DFT results

cubic Si (space group Fd-3m, #227), substitutional S on the Si site at the 90° Shockley partial dislocation, Burgers vector 1/6⟨112⟩, line along ⟨110⟩, glide plane (111), core structure: glide set, with the double-period reconstruction, one defect per 15.4 Å of line / r2SCAN (remark: not checked against measurements) / transition level above the bulk valence band (+2/+1, in the bulk): 0.23 eV / transition level above the bulk valence band (+1/0, in the bulk): 0.58 eV
cubic Ir (space group Fm-3m, #225), N adatom on the (111) surface, close-packed B step (triangular riser) of the non-reconstructed (332) vicinal face, 12.5 Å terrace width, N line density 1 per 8.1 Å of step / r2SCAN+rVV10 on rescaled PBEsol geometries (remark: this method missed its lab check) / binding energy to the step (from its best terrace site to its best step site, positive if it gathers at steps): 0.43 eV / change in the step energy per length (on moving the N from the terrace to the step): -52 meV/Å / log10 of the ratio of its best step site's occupancy to its best terrace site's (dilute Boltzmann estimate at 25 °C): 7.2 / log10 of the ratio of its best step site's occupancy to its best terrace site's (dilute Boltzmann estimate at 200 °C): 4.5 / log10 of the ratio of its best step site's occupancy to its best terrace site's (dilute Boltzmann estimate at 400 °C): 3.2